Ba3Ge2Si2 [Immm]; PET-OMat-S (machine-learned potential); ΔE_f: -0.47 eV/atom
InBiV₂O₈ [I4̄, #82]; PBEsol+U; theoretical energy band gap: 1.73 eV